| formula | symmetry | system | method | formation energy [eV] |
|---|---|---|---|---|
| Ti6AgAu | Fm-3m | neutral Ti vacancy, 32-atom cell, from the pure elements | DFT (PBE) | 1.80 |